Calculated properties

AgTe₃ (space group I4/mmm) was studied in r2SCAN+rVV10, where its calculated band gap with spin-orbit coupling equals 0.00 eV. In experiments on AgTe3 (phase not stated), the band gap is 0 eV (a metal, no gap).